{"formula": "amorphous SiO2 with 4.1 OH per nm², carrying the product of O-H* + Mo(C6H6)2 → O-Mo(C6H6)(C6H6·H)*", "case": "reaction Mo(C6H6)(C6H6·H)* + H2 → MoH(C6H6)(C6H6·H)* + H* (with that H on an atom that held the fragment, and then MoC12H14 leaves to the gas), 1.45 nm² cell", "xc": "optB88-vdW//r2SCAN+rVV10", "remark": "not checked against measurements; a lower path may exist; one patch of a glass that a learned potential made; the precursor's own reaction is doubtful; the slab has a lower form", "activation barrier from the adsorbed state [eV]": 0.68, "ETS − E(separated reactants) [eV]": 0.57}